Simulation summary

- amorphous SiO2 with 4.1 OH per nm², Si2H6 adsorbed, 1.45 nm² cell: transition-state theory on r2SCAN+rVV10 (remark: not checked against measurements; one patch of a glass that a learned potential made; the slab has a lower form) kB T² d ln k_des/dT for molecular desorption at 250 °C 0.39 eV, log10 A (s⁻¹), molecular desorption, 250 °C 15.4, log10(k_des/s⁻¹) for molecular desorption at 150 °C 10.7, log10(k_des/s⁻¹) for molecular desorption at 250 °C 11.6, log10(k_des/s⁻¹) for molecular desorption at 350 °C 12.2, log10(k_des/s⁻¹) for molecular desorption at 450 °C 12.6
- W(110) (clean surface), benzotriazole adsorbed, 1.13 nm² periodic slab model: transition-state theory on optB88-vdW//r2SCAN+rVV10 (remark: not checked against measurements) kB T² d ln k_des/dT for molecular desorption at 250 °C 3.48 eV, log10(k_des/s⁻¹) for molecular desorption at 150 °C -21.7, log10(k_des/s⁻¹) for molecular desorption at 250 °C -13.7, log10(k_des/s⁻¹) for molecular desorption at 350 °C -8.4, log10(k_des/s⁻¹) for molecular desorption at 450 °C -4.5